Simulation summary

PBEsol+D3(BJ)-ATM gives RbMgH$_{2}$Cl (space group P4/mmm) a mean atomic volume of 17.6 Å³/atom.

r²SCAN predicts that ZnCd$_{5}$S$_{4}$Se$_{2}$ (space group Cm) has a density ρ of 4.965 g/cm³, an avg. NN distance r$_{NN}$ of 2.503 Å, a lattice parameter along the a axis of 15.39 Å, a cell length b of 4.140 Å, a lattice parameter c of 9.944 Å and an angle between the a and c axes of the conventional cell of 105.3 deg.

SCAN+rVV10 predicts that ZnCuSi (space group F-43m) has a density of states within about 0.2 eV of the Fermi energy of 0.282 states/eV per atom and a Fermi-surface average of v$_{F}$ of 11.10 10⁵ m/s.

HSE06 predicts that Cs3KRb2Au3Br3 (space group Cm) has a calculated direct band gap of 3.419 eV.